formula	symmetry	system	functional	remark	result
nickel tantalate (NiTa₂O₆)	P321	-	r2SCAN+U	-	vibrational free energy (50 K) 70 meV/atom; vibrational free energy (100 K) 69 meV/atom; vibrational free energy (200 K) 61 meV/atom; vibrational free energy (298 K) 45 meV/atom; vibrational free energy (600 K) -36 meV/atom; vibrational free energy (1000 K) -200 meV/atom
Ag1 Ba1 Sc1 Te3	Cmcm	-	r2SCAN+rVV10	-	rms displacement along one axis at 0 K (Ag) 0.048 Å; rms displacement along one axis at 0 K (Ba) 0.043 Å; rms displacement along one axis at 0 K (Sc) 0.053 Å; rms displacement along one axis at 0 K (Te) 0.041 Å
rhombohedral silver bismuth selenide	-	-	DFT-r2SCAN	-	static dielectric constant 84
Cs2 Pd1 Sb2	Cmcm	evaluated at temperature T = 300 K	r2SCAN+rVV10	-	lattice thermal conductivity (a) 0.31 W/(m K); lattice thermal conductivity (b) 0.28 W/(m K); lattice thermal conductivity (c) 0.54 W/(m K)
Dy1 Mg1 Sn1	I4/mmm	-	DFT-r2SCAN	-	resistivity at 300 K (a) 20 μΩ cm; resistivity at 300 K (c) 51 μΩ cm
rubidium hexachloroplatinate (Rb₂PtCl₆)	Fm-3m	evaluated at temperature T = 300 K	r2SCAN+rVV10	-	median free path (heat carriers) 11 nm; median speed (heat carriers) 1.5 km/s; median lifetime (heat carriers) 7.1 ps
La1 O2 Rb1	R-3m	-	DFT-r2SCAN	-	rms displacement along one axis at 298 K (Rb) 0.124 Å; rms displacement along one axis at 298 K (La) 0.079 Å; rms displacement along one axis at 298 K (O) 0.097 Å
lime (calcium oxide)	-	evaluated at temperature T = 600 K	DFT-r2SCAN	-	lattice thermal conductivity 12 W/(m K); isotopically pure lattice thermal conductivity 13 W/(m K); lattice thermal conductivity in 100 nm grains 8.7 W/(m K); lattice thermal diffusivity 4.3 mm²/s; isochoric heat capacity 2.87 MJ/(m³ K); heat capacity weighted anharmonic linewidth percent of frequency 4.0
Ba1 Ga2 Se6 Si1	P1	-	r2SCAN+rVV10	without LO-TO splitting	highest zone-center phonon 436 cm⁻¹
silver dichromate (Ag₂Cr₂O₇)	C2/m	-	DFT-r2SCAN	-	mean on site force constant (Ag) 63 N/m; mean on site force constant (Cr) 894 N/m; mean on site force constant (O) 246 N/m
epsilon-titanium monoxide	-	-	r2SCAN+U	may be too low, without LO-TO splitting	highest phonon frequency 599 cm-1
Cd1 Se5 Zn4	R3m	-	HSE06 + SOC	-	undoped conductivity over relaxation time (900 K) 5.6e-05 ×10¹⁸ per Ω m s